First-principles data

compound	case	functional	remark	isotropic ¹⁴N hyperfine coupling a [MHz]	axial ¹⁴N hyperfine coupling b (A∥ = a + 2b) [MHz]
2H-AlN	substitutional tantalum impurity at the aluminum site, charge -1, spin 3/2, about Cs symmetry, nucleus: N with 4 Al at 1.85 to 1.91 Å, 3.53 Å from the atom with the most spin	r²SCAN on HSE06 geometries	sensitive to the k-mesh; in a test radical the isotropic part was over 25% off the all-electron value	13.2	0.96